Simulation summary

According to rev-vdW-DF2, a bilayer of HfSSe (S-Hf-Se from the bottom) in AbC BaC stacking (sites lettered from the bottom, anions in capitals) (remark: not checked against measurements; sensitive to the choice of valence shells) has an energy difference relative to the AbC AcB stacking configuration of -4.14 meV per unit cell and an interlayer separation measured between the facing planes of atoms of 3.072 angstrom.

At the DFT-LDA level, an antiparallel bilayer of MgCl2 on PtS2 in AbC CbA stacking (sites lettered from the bottom, anions in capitals, strained to a common lattice) (remark: not checked against measurements) shows an energy difference relative to the AbC AcB stacking configuration of 46.02 meV per unit cell, an interlayer separation measured between the facing planes of atoms of 3.610 angstrom and an electrostatic potential of the top vacuum region relative to the bottom one of 74.3 mV.

According to DFT-LDA, a bilayer of ZrSSe (S-Zr-Se from the bottom) on SnSe2 in AbC BaC stacking (sites lettered from the bottom, anions in capitals, strained to a common lattice) (remark: not checked against measurements) has an energy difference relative to the AbC AcB stacking configuration of -19.82 meV per unit cell, an interlayer separation measured between the facing planes of atoms of 2.830 angstrom, an electrostatic potential of the top vacuum region relative to the bottom one of -144.9 mV, a rigid-layer shear mode frequency of 16.5 cm⁻¹ and a rigid-layer LBM frequency of 34.9 cm⁻¹.

At the HSE06-D3(BJ) on r2SCAN+rVV10 geometries level, HfSSe (Se-Hf-S from the top) on ZrS2 halfway between AbC AcB and AbC BaC stacking (sites lettered from the bottom, anions in capitals, strained to a common lattice) (remark: not checked against measurements; sensitive to the layer spacing, which this method didn't relax) shows an energy difference relative to the AbC AcB stacking configuration of 19.72 meV per unit cell.

At the HSE06-D3(BJ) on r2SCAN+rVV10 geometries level, a stack of two oppositely oriented CdI2 monolayers in the AbC CbA arrangement (sites lettered from the bottom, anions in capitals) (remark: not checked against measurements; sensitive to the layer spacing, which this method didn't relax) shows an energy difference relative to the AbC AcB stacking configuration of 110.03 meV per unit cell.

According to r2SCAN+rVV10, a SnS2 monolayer capped by PtSSe (S-Pt-Se from the bottom), with the cap layer shifted 5/12 of the long in-plane cell diagonal from AbC CbA stacking (sites lettered from the bottom, anions in capitals, strained to a common lattice, AbC AcB is at 1/3) (remark: not checked against measurements) has an energy difference relative to the AbC AcB stacking configuration of 9.50 meV per unit cell, an interlayer separation measured between the facing planes of atoms of 3.068 angstrom and an electrostatic potential of the top vacuum region relative to the bottom one of 670.4 mV.

According to HSE06-D3(BJ) on r2SCAN+rVV10 geometries, an AP-stacked CdI2-type ZnBr2-on-PtSe2 bilayer in the AbC BaC registry (sites lettered from the bottom, anions in capitals, strained to a common lattice) (remark: not checked against measurements; sensitive to the layer spacing, which this method didn't relax) has an energy difference relative to the AbC AcB stacking configuration of -1.91 meV per unit cell.

At the HSE06-D3(BJ) on r2SCAN+rVV10 geometries level, SnSSe (S-Sn-Se from the top) on HfSe2 halfway between AbC AcB and AbC BaC stacking (sites lettered from the bottom, anions in capitals, strained to a common lattice) (remark: not checked against measurements; sensitive to the layer spacing, which this method didn't relax) shows an energy difference relative to the AbC AcB stacking configuration of 32.29 meV per unit cell.

At the DFT-LDA level, a bilayer of SnSSe (S-Sn-Se from the bottom) in AbC BaC stacking (sites lettered from the bottom, anions in capitals) (remark: not checked against measurements) shows an energy difference relative to the AbC AcB stacking configuration of -15.26 meV per unit cell, an interlayer separation measured between the facing planes of atoms of 2.696 angstrom, an electrostatic potential of the top vacuum region relative to the bottom one of 417.3 mV, a rigid-layer shear mode frequency of 24.0 cm⁻¹ and a rigid-layer LBM frequency of 32.5 cm⁻¹.

At the optB86b-vdW level, an antiparallel bilayer of CdI2-type CaBr2 midway between AbC AcB and AbC BaC stacking (sites lettered from the bottom, anions in capitals) (remark: not checked against measurements; sensitive to the choice of valence shells) shows an energy difference relative to the AbC AcB stacking configuration of 15.35 meV per unit cell and an interlayer separation measured between the facing planes of atoms of 3.272 angstrom.

According to HSE06-D3(BJ) on r2SCAN+rVV10 geometries, the AbC CbA-stacked SnSSe/PtSe2 heterobilayer with SnSSe on top, ordered Se-Sn-S from the bottom (sites lettered from the bottom, anions in capitals, strained to a common lattice) (remark: not checked against measurements; sensitive to the layer spacing, which this method didn't relax) has an energy difference relative to the AbC AcB stacking configuration of 132.50 meV per unit cell.

At the r2SCAN+rVV10 level, ZrSSe (S-Zr-Se from the top) on SnS2 halfway between AbC AcB and AbC BaC stacking (sites lettered from the bottom, anions in capitals, strained to a common lattice) (remark: not checked against measurements) shows an energy difference relative to the AbC AcB stacking configuration of 9.75 meV per unit cell, an interlayer separation measured between the facing planes of atoms of 3.217 angstrom and an electrostatic potential of the top vacuum region relative to the bottom one of 31.8 mV.

At the r2SCAN+rVV10 level, an antiparallel homobilayer of MgI2 in which the upper layer is offset from AbC CbA stacking by 5/12 of the long diagonal of the unit cell (sites lettered from the bottom, anions in capitals, AbC AcB is at 1/3) (remark: not checked against measurements) shows an energy difference relative to the AbC AcB stacking configuration of 7.75 meV per unit cell, an interlayer separation measured between the facing planes of atoms of 3.669 angstrom and an electrostatic potential of the top vacuum region relative to the bottom one of 2.6 mV.

According to r2SCAN+rVV10, an antiparallel bilayer of CdI2-type ZnBr2 on ZrS2 with its upper layer shifted 5/6 of the cell's long diagonal from AbC CbA stacking (sites lettered from the bottom, anions in capitals, strained to a common lattice, AbC AcB is at 1/3) (remark: not checked against measurements) has an energy difference relative to the AbC AcB stacking configuration of 40.20 meV per unit cell, an interlayer separation measured between the facing planes of atoms of 3.484 angstrom and an electrostatic potential of the top vacuum region relative to the bottom one of 90.3 mV.

According to DFT-LDA, an antiparallel bilayer made of MgBr2 lying on HfSe2, stacked midway between the AbC AcB and AbC BaC configurations (sites lettered from the bottom, anions in capitals, strained to a common lattice) (remark: not checked against measurements) has an energy difference relative to the AbC AcB stacking configuration of 16.86 meV per unit cell, an interlayer separation measured between the facing planes of atoms of 3.204 angstrom and an electrostatic potential of the top vacuum region relative to the bottom one of 129.6 mV.